Computed values

K2Mg(SO4)2·2H2O (space group P-1); r2SCAN; density-of-states mass of conduction electrons 0.51 m_e; conduction band effective density of states N$_{c}$ at 300 K 9.2e+18 cm⁻³; CB1–CB2 separation 2.41 eV; hole mass 7.6 m_e; DOS effective mass m*$_{DOS}$ (holes) 10 m_e; N$_{V}$ (300 K) 8.4e+20 cm⁻³